Computed values

Sb2Se2Te (R-3m), tantalum atom occupying an antimony lattice site, on 1 of 14 sublattice sites by DFT-r2SCAN (remark: doubtful: it includes the strain energy of another functional's geometry) → substitutional energy -0.24 eV
Zr2Ti3Al3 (F222) by MACE-MPA-0 (machine-learned potential) → volume per atom 18.1 Å^3/atom
huntite-type Fe3LaB4O12, sulfur atom occupying an oxygen lattice site (site 3 of 3), with 8.33% sulfur by r2SCAN+rVV10 (remark: not the ground state) → total spin magnetic moment of the cell 15 μ_B, highest spin moment of any atom 4.068 μ_B
chalcopyrite magnesium germanium diarsenide, bismuth atom occupying an arsenic lattice site, on 1 of 16 sublattice sites by DFT-r2SCAN → length of lattice vector a 5.999 angstrom, lattice constant c 11.17 angstrom, mean distance between the dopant and its 4 nearest neighbours 2.744 angstrom, volume change per atom 1.995 %
InBi2S4Cl (C2/m), (010) surface plane, d_slab = 3.9 Å by r2SCAN+rVV10 (remark: doubtful: it includes the strain energy of another functional's geometry) → E_surf 0.35 J m-2
AgCo5Ti4 (P4/mmm), (110) surface plane, d_slab = 8.4 Å by DFT-PBEsol → WF 4.37 eV
NbTiSi4 (C2/m), (100) surface plane, d_slab = 13.6 Å by DFT-HSE06 → WF 4.26 eV
ZnNi3Sc2 (P63/mmc), magnesium atom occupying a scandium lattice site, on 1 of 12 sublattice sites by PET-OMAD-S (machine-learned potential) → substitutional energy 0.52 eV
Hf5Te4 (I4/m), P substituting for Te, 1 in 12 by r2SCAN+D3(BJ)-ATM → electronic DOS in a window of about ±0.4 eV centered on the Fermi energy 0.569 states/eV per atom
Cu2In (Cmcm), (001) surface, 10.7 Å film by BEEF-vdW (remark: doubtful: it includes the strain energy of another functional's geometry) → E_surf 0.70 J m-2
AlGaSe2 (Cm) by SCAN+rVV10 (remark: doubtful: the cell isn't fully relaxed) → calculated energy band gap 1.56 eV
Zn2HgCdS4 (P-42m), silver atom occupying a zinc lattice site, on 1 of 8 sublattice sites by DFT-r2SCAN → substitutional energy 2.43 eV
BiAgOSe (P4/nmm) by DFT-PBEsol → bulk modulus B0 84 GPa
Zr2Hf3C2N3 (Cm) by DFT-r2SCAN → electronic DOS in a window of about ±0.4 eV centered on the Fermi energy 0.234 states/eV per atom
Al5PSb4 (R3m) by HISS → me* 0.20 m_0
zirconium triselenide (P21/m), platinum atom occupying a zirconium lattice site, with 25% platinum by rVV10 → electronic DOS in a window of about ±0.4 eV centered on the Fermi energy 0.236 states/eV per atom